DFT results

C on Ga's site with added H near the interface of Al2O3 on cation-terminated In0.5Ga0.5As(001), 2.9 Å below interface 1 on the In0.5Ga0.5As side, top Al2O3/cation-terminated In0.5Ga0.5As(001) interface | HSE (remark: one site in one model; includes a wider rearrangement of the stack; the defect moves or rebonds away from this site; this method missed its lab check) | E_t − E_v (+2/0), In0.5Ga0.5As: 0.14 eV
H interstitial near where pseudomorphic In0.5Ga0.5As meets the (001) face of InP, in InP, 3.4 Å from interface 1, +1 charge state attached to 1 P, -1 charge state attached to 1 In | TASK (remark: one site in one model; a metastable level in HSE06; its depth differs with its charge; the same calculation in HSE06 missed its lab check) | E_t − E_v (0/-1), In0.5Ga0.5As: 0.39 eV
As vacancy near the interface of pseudomorphic In0.5Al0.5As on In0.5Ga0.5As(001), 0.7 Å into the In0.5Ga0.5As from interface 1, at a site bonded to 1 Al + 1 Ga + 2 In | TASK (remark: one site in one model; one charge is only metastable; the defect moves or rebonds away from this site; not converged with the cell's size; the same calculation in HSE06 missed its lab check) | E_t − E_v (-1/-3), In0.5Ga0.5As: 1.11 eV | E_t − E_v (-2/-3), In0.5Ga0.5As: 1.06 eV